DFT results

transition-state theory on RPBE with PBEsol's prefactor gives Hf/Pd(111) (single adatom, B step, triangular microfacet) (remark: the same calculation in r2SCAN+rVV10 missed its lab check on barriers; the adatom is metastable, as it's lower once it enters or rearranges the surface; the slab's magnetism may be an artefact) a jump rate per path parallel to the step at its foot, 25 °C of 1.4e+07 s⁻¹, a jump rate per path parallel to the step at its foot, 100 °C of 1.4e+08 s⁻¹, a jump rate per path parallel to the step at its foot, 250 °C of 2.1e+09 s⁻¹ and a jump rate per path parallel to the step at its foot, 400 °C of 9.1e+09 s⁻¹.
LDA gives antipolar orthorhombic (Pbca) ZrO$_{2}$ where Mg occupies 3.12% of the cation sites and the O sublattice has 1.56% compensating and 1.56% uncompensated vacancies (fully relaxed, single Zr$_{31}$MgO$_{62}$ SQS) (remark: not checked against measurements) a calculated band gap (counting any defect levels) of 1.41 eV.
r²SCAN gives the interfacial fluorine interstitial in coincidence-matched RuAl(110)/Ti(0001) (most favourable solute site, one atom per 1.26 nm² of interface, 10:18 surface-cell matching, twisted by 5.3°, Ti lattice strained -2.2% and -4.2%) (remark: an idealized interface, with no sites tried inside the Ti; a lower, rearranged form isn't counted) a closest F-Ti separation at the solute atom of 2.00 angstrom, a m$_{Hirshfeld}$ of the F solute of 0.00 Bohr magnetons and an atomic volume of the F solute (Voronoi) of 11.4 Å³.
HSE06+D3(BJ)//r2SCAN+rVV10 predicts that a single Co adatom on α-cristobalite SiO2(101) with 4.9 Cl per nm² (unreacted with the surface) (remark: the same calculation in r2SCAN+rVV10 missed its lab check; an atom lies within the surface; rests on an intact structure that is metastable against reacting with the surface) has an energy gain on adsorption of an isolated atom, E(slab) + E(free atom) − E(adatom/slab) of 0.03 eV.
harmonic transition-state theory on r2SCAN+rVV10//rev-vdW-DF2 predicts that NH$_{3}$(ads) → NH$_{2}$(ads) + H(ads) on Ru(0001) with 1.3 nm⁻² of preadsorbed 1,5-cyclooctadiene (1.59 nm² cell, cod: 1,5-cyclooctadiene) (remark: the same calculation in rev-vdW-DF2 missed its lab check on clean surfaces' barriers; any barrier to entering the layer is left out) has a log₁₀ of the reaction probability per gas-surface collision at 300 °C, without blocking by the layer of -3.4.
r2SCAN with HSE06 band edges gives Pb substituting for Ca in cubic CaF$_{2}$ (remark: a charge may not be stable; such peaks were too low in GaN) a luminescence band maximum for radiative capture of an electron by the defect with charge +1 of 5.02 eV.
HSE06+rVV10 on r2SCAN+rVV10 geometries predicts that one Y atom on free-standing monolayer 1H-WS2 with O in place of one S of the upper face (remark: the same calculation in r2SCAN+rVV10 missed its lab check) has an E$_{ads}$ at the most favorable site, referenced to the isolated atom, positive for binding of 3.37 eV, a saddle-point energy for permeation relative to the free atom of 2.90 eV, an energy relative to an adatom on the pristine sheet at its deepest site of -1.53 eV and a saddle-point energy for permeation through the sheet, relative to an adatom on the pristine sheet of 4.74 eV.
PW6B95-D3(BJ)//ωB97X-D3(BJ) predicts that the gas-phase ligand exchange VOCl3 + (CH3)2NNH2 → VO(CH3N(CH3)NH)Cl2 + HCl (remark: the same calculation in ωB97M-V missed its lab check on activation energies) has an enthalpy barrier at 298 K with respect to the free reactants on the singlet potential energy surface of -11.9 kJ/mol.
r²SCAN gives an O atom (bonded to 4 In; 3.81 Å from the defect) at an O vacancy holding one H (charge +1; as H on metal; the missing O was bonded to 2 In and 1 Ga; nearest metals Ga at 1.9 Å, In at 2.3 Å, In at 2.6 Å, In at 3.2 Å and In at 3.4 Å) in amorphous In-Ga oxide (In:Ga = 2:1) (remark: not checked against measurements; a learned potential made the glass; without the cell's charged background, about 0.2 eV higher per unit of positive charge; with the core hole its sign may differ) a ΔE$_{B}$(O 1s, initial state) with respect to the pristine-film O average of 0.08 eV and an O 1s binding energy shift without final-state effects, relative to the same atom in the absence of the defect of 0.03 eV.
HSE gives a pair made of F substituting for O and Ga substituting for Mg in rock-salt MgO (charge +1, spin 1/2, about C4v symmetry, nucleus: O with 5 Mg at 2.09 to 2.13 Å and 1 Ga at 2.15 Å, 2.15 Å from the atom with the most spin, mean of 4 alike) (remark: this charge is never the stable one) a net p-electron spin within the atom's projector augmented-wave sphere of 0.061 electrons.
harmonic transition-state theory on RPBE//rev-vdW-DF2 gives the reaction Ni(CH2CHCH)* → Ni* + CH2CHCH* on Ni-terminated δ-Ni2Si(100) (axes b < a < c) precovered with 8.6 SiCl per nm² (1.05 nm² cell) (remark: the layer rearranges into a lower form than its reference; the surface itself rearranges; the layer rearranges into a higher form than its reference, and a lower one may exist; the layer has a lower arrangement that the search missed; the barrier may be far too high, as the path may not begin at the reactant's lowest pose; the saddle has no imaginary mode on a rigid slab) a log10 of the reverse reaction rate per site in s⁻¹ at unit coverages and 300 °C of 6.6.
GGA-PBEsol predicts that the band of the symmetric Mo-O stretch of OH bonded to three Mo (one mode per cell) at the reacting site after the step H2O → OH* + H* (H2O dissociates at a bond to H) on bare Mo(110) (1.1 nm² cell) (remark: the product may have lower forms) has a mean bond length ⟨r⟩ of the stretching bonds of 2.161 angstrom.